Calculated properties

## reaction 1/2 [RuF5]2(g) + 5/2 CH3CH2OH(g) → Ru(s) + 5/2 CH3CHO(g) + 5 HF(g)
RPBE//rev-vdW-DF2 results
remark: this method missed its lab check, putting depositions too far uphill
electronic reaction energy: -1.61 eV
reaction free energy with each gas at 1 bar (200 °C): -5.11 eV
reaction free energy with each gas at 1 bar (300 °C): -5.76 eV
reaction free energy with each gas at 1 bar (400 °C): -6.41 eV